{"formula": "Sc-doped wurtzite AlN with Sc on 33.3% of cation sites, filling adjacent (0001) planes one after another", "case": "Al32Sc16N48 cell at its equilibrium lattice parameters", "xc": "r2SCAN+rVV10", "remark": "this method missed its lab check", "optical permittivity perpendicular to c": 5.07, "optical permittivity along c": 5.07}
{"formula": "wurtzite Al0.67Sc0.33N with Ca on 2.08% of the cation sites and Ti on 2.08% of the cation sites", "case": "stress-free, one quasi-random Al30Sc16TiCaN48 cell", "xc": "r2SCAN+rVV10", "remark": "this method missed its lab check", "optical permittivity perpendicular to c": 5.08, "optical permittivity along c": 5.34}